Computed values

PBEsol gives a S atom occupying a P lattice site (site 3 of 3) in In7NP6 (space group No. 8) (substituted fraction x = 1/12) a substitution energy of -0.5 eV. r2SCAN gives RbAlSbH (space group No. 160) a mh* (harmonic average over directions) of 0.282 mₑ. PET-OMAD-S (machine-learned potential) gives Hf2C (space group R-3m) a V/N of 16 Å3/atom. PBEsol predicts that TiTaNb2N4 (space group No. 99) has a lowest optical-branch frequency at the BZ center (negative for an imaginary mode) of 96.04 cm⁻¹. PBEsol gives Ga6AlBP4Sb4 (space group Cm) a mixing energy relative to Ga3AlP2Sb2 and Ga3BP2Sb2 in the R3m structure of 1.689 meV per atom. LDA predicts that Te substituting for Cl (next to 1 Na and 1 Sc) in NaScIn2Cl6 (space group R3) (1 in 18) (remark: doubtful: it includes the strain energy of another functional's geometry) has a substitution energy of 2.6 eV. PET-OMAD-S (machine-learned potential) predicts that the (10-10) face of Ti2ZnAl3 (space group No. 194) (4.4 Å thick layer) has an E_surf of 1.7 J m⁻². HSE06 predicts that a Zn atom occupying a Cu lattice site in stannite-type Cu2CdGeTe4 (substituted fraction x = 1/8) (remark: doubtful) has a theoretical maximum bandgap in the neighbourhood of the Fermi energy of 0.550 eV. N12 predicts that Ba3SrZr2S4Te4 (space group No. 38) has a formation energy per atom of -1.6 eV per atom. PBEsol gives the (010) face of NiTi (space group No. 62) (8.1 Å thick layer) an E_surf of 2.4 J m⁻². LC-ωPBE predicts that perovskite ScVO3 (remark: doubtful) has a theoretical maximum bandgap in the neighbourhood of the Fermi energy of 8.394 eV. PET-OMat-S (machine-learned potential) predicts that Ca2Zn3Al (space group No. 194) has a C44 of 30.13 GPa, a Poisson's ratio from the Hill-averaged bulk and shear moduli of 0.255, a polycrystalline longitudinal elastic wave velocity vl of 4.511 km s⁻¹, a shear sound speed (polycrystalline) of 2.588 km s⁻¹ and a Debye temperature ΘD from the average sound velocity of 313.1 K.